Simulation summary

Calculations on a neutral Sc vacancy (site 3 of 3) in Sc₅SbTe₅ (P1̄) (33-atom supercell, referenced to the pure elements) with r2SCAN yield an energy of formation of 1.50 eV.